[Boltzmann equation in r2SCAN+rVV10] KAg3Sn4Ge3Si3As12 in R3, temperature: 300: r2SCAN Boltzmann-equation mean phonon linewidth relative to frequency at 300 K = 1.78 %, wave-like tunneling fraction of the lattice thermal conductivity at 300 K from the Boltzmann transport equation with r2SCAN = 21.69 %
[HSEsol] sodium cadmium arsenide NaCdAs in Pbca: calculated bandgap energy = 0.06 eV
[strained cells' levels (r2SCAN, without spin-orbit coupling)] Te7S2 in C2, temperature: 300, bands: hse06, carriers: holes, doping: 19: deformation potential E_def of the valence band = 2.9 eV
[r2SCAN] chromium aluminum germanide Cr3Al2Ge4 in C2, (131) slab: surface formation energy = 1.12 J m⁻²
[r2SCAN+rVV10] SeO2 in R-3: total magnetic moment per atom = 0.00 μB/atom
[r2SCAN] calcium gallium oxide CaGa2O4 in Fd-3m: modulus of rigidity = 42 GPa, E-modulus = 116 GPa
[r2SCAN+rVV10] barium zinc titanium nitride Ba2Zn2TiN4 in P42/mcm: calculated minimum direct band gap = 2.39 eV
[HSE06] Tl2PtAs4Se8 in P-1: calculated bandgap energy = 1.44 eV
[r2SCAN] palladium hydride Pd4H3 in Cmmm: total magnetic moment per atom = 0.00 μB/atom
[r2SCAN] lithium manganese nitride Li2Mn2N3 in C2/m: TD-DFT optical penetration depth δp at λ = 30.4 nm = 23.8 nm, TD-DFT optical penetration depth δp at λ = 58.4 nm = 10.0 nm, reflectance at a wavelength of 30.4 nm from time-dependent density functional theory = 0.53 %, reflectance at a wavelength of 58.4 nm from time-dependent density functional theory = 10.0 %
[evGW0] chalcopyrite ZnGeAs2: calculated bandgap energy = 1.11 eV; vs measured: band gap 1.15 eV (chalcopyrite, 300 K)
[r2SCAN] palladium aluminum silicide PdAlSi in F-43m: E_f = -0.50 eV atom⁻¹
[r2SCAN] Cs2LiTaO4 in Cmc21, (010) surface: ionization energy = 4.26 eV
[r2SCAN] Pr4TmPb3Ge in Cmc21: calculated density = 8.51 g/cm3, density of states at the Fermi energy = 0.442 per eV per atom
[r2SCAN+rVV10] titanium niobium oxide Ti2NbO in Cmmm: average volume per atom = 13.6 A^3/atom
[r2SCAN] Y3AlH in Pm-3m: bulk elastic modulus = 57 GPa